Computed values

Within r²SCAN+rVV10, tetragonal thallium lead mercury selenide (Tl₂PbHgSe₄) in I-42m is found to have a total magnetic moment per atom of 0.00 μB/atom.
Within HSEsol, KMgTlSb2 in I-4m2 is found to have a mass density of 5.31 g/cm^3.
Within DD-RSH-CAM with spin-orbit coupling, orthorhombic cadmium indium bromide (CdInBr₃) in Cmcm is found to have an offset of the lowest direct gap above the band gap calculated with DD-RSH-CAM of 0.21 eV.
Lu3Au3Sb4 in I-43d was studied in r²SCAN, where its mass density equals 11.34 g/cm^3, its energy above the convex hull of competing phases equals -11 meV/atom and its atomisation energy per atom equals 4.13 eV atom⁻¹.